Task: estimate the DD-PBE0 on HSE06 geometries result for Mg on Al's site next to interstitial Cu in alpha-Al2O3 (R-3c) (charge +1, spin 1/2, about C1 symmetry, nucleus: Cu with 6 O at 1.94 to 2.09 Å, 1 Mg at 2.20 Å and 1 Al at 2.26 Å, part of the defect and with the most spin) (remark: transition-metal guests' couplings missed their lab check; the orbital term is left out, and may be large).
Answer: ⁶³Cu anisotropic hyperfine constant b (A∥ = a + 2b) -291 MHz

Q: What does r²SCAN+rVV10 on rev-vdW-DF2 geometries give for an ordered monolayer of the silanetriol C8H20O3Si (O-H* + R-Si(OH)3 → O-Si(OH)2R* + H2O, R = octyl) on Si(111), with one OH on each top Si atom (3.13 molecules per nm², 2 per cell) (remark: not checked against measurements; the silanes aren't cross-linked)?
A: The monolayer formation energy per molecule from the uncoated substrate and the vapor (negative values favorable) is -1.62 eV.

Task: estimate the HSE06 ΔSCF on r²SCAN+rVV10 geometries result for an O atom (bonded to H and C, and to Cu of the surface; donating an H bond to O) of intact adsorbed EtOH on clean (111)-oriented Cu₂O surface (adsorbed at a surface density of 0.81 × 10¹⁴ per cm²) (remark: not checked against measurements; another termination may be more stable; the surface is metastable, as it has a lower form; includes a rearrangement of the slab).
Answer: O 1s core-level shift relative to O bonded to H and C in gaseous EtOH -0.04 eV

Task: estimate the r²SCAN+rVV10 result for initially bare NbN(100), after replacing 1.3 N per nm² by O (0.78 nm² cell) (remark: a rebuilt layer, which a real surface needn't reach).
Answer: electronic work function 3.90 eV and Φ(modified) − Φ(unmodified) 0.72 eV